We ran r²SCAN with HSE06 band edges on Ga(Ge) in Ge(SO3)2 [P2_1/c] (remark: further charges may be stable) and found that its acceptor ionization energy (0/−1) is 2.16 eV and its charge-state transition level (0/−1) under the CBM is 2.91 eV. When the (100) surface plane of Sr3Zn2In4 [C2/m] (terminated by a half-occupied layer of Sr, with In beneath) is calculated with r2SCAN meta-GGA, the mean in-plane tensile surface stress is 0.1 N/m. When IrBrCl2 [C2/m] is calculated with r²SCAN+rVV10, the volume per atom is 23.4 Å³/atom. We ran HSE06 hybrid DFT on the (11-1) surface plane of M-neodymium niobate (O-terminated, with Nd beneath, from the bulk band edges) (remark: 4f levels left out) and found that its conduction band minimum below the vacuum level is 1.02 eV. We ran r2SCAN meta-GGA on Sc5SbSe5 [C2/m] and found that its shortest Sc–Se distance is 2.68 Å and its shortest Sc–Sb distance is 2.77 Å. We ran r²SCAN+rVV10 with HSE06 band edges on Y(Th) in Rb2SrThS4 [P2/m] and found that its zero-phonon transition energy for electron capture by the q = 0 defect is 2.34 eV, its Franck-Condon shift dFC for capture of an electron by a center of charge 0 is 0.63 eV, its mean energy of the phonons coupled to electron capture by a center of charge 0 is 22 meV, its lower bound to the Huang-Rhys S factor for electron capture at a centre in charge state 0 is 28.2, its classical ΔEb for nonradiative electron capture at charge 0 is 1.16 eV and its free-to-bound emission peak (radiative electron capture, initial q = 0) is 1.71 eV. We ran HSE06 hybrid DFT on Si on In's site next to Zn on Ga's site in CuAu-I ordered InGaAs2 [P-4m2] (an ordered alloy) and found that its μ_spin(q = 0) is 0 μB. We ran r²SCAN+rVV10 with HSE06 band edges on V(Sn) in Sn2TeS3 [C2/m] (4i site at (0.25, 0, 0.5), under the growth conditions most favorable for the defect) and found that its charge-state +4 formation energy (EF at the VB maximum) is 1.36 eV, its charge-state +3 formation energy (EF at the VB maximum) is 1.27 eV, its charge-state +2 formation energy (EF at the VB maximum) is 0.49 eV, its charge-state +1 formation energy (EF at the VB maximum) is 1.09 eV, its charge-state 0 formation energy (EF at the VB maximum) is 2.04 eV and its charge-state -1 formation energy (EF at the VB maximum) is 3.36 eV.